Simulation summary

r²SCAN+rVV10 predicts that aniline adsorbed on adsorbate-free amorphous HfO2 (slab cell with a surface area of 1.19 nm²) (remark: one patch of a glass that a learned potential made) has a closest approach of the molecule's N to any surface Hf atom of 2.35 angstrom, a closest approach of the molecule's H to any surface O atom of 2.26 angstrom, a maximum relative elongation of the molecule's N–C bonds on adsorption of 4 % and a net Bader charge on the adsorbed molecule of 0.09 e.